First-principles data

## GaAs, Au at the Ga position (Au_{Ga}), charge +1, spin 3/2, about C3v symmetry, nucleus: As with 3 Ga at 2.45 to 2.46 Å and 1 Au at 2.52 Å, 2.52 Å from the atom with the most spin, mean of 3 alike
r2SCAN on HSE06 geometries results
remark: the ground state is unsure; rough, as it's sensitive to the k-mesh
quadrupole coupling eQVzz/h of ⁷⁵As: 34.9 MHz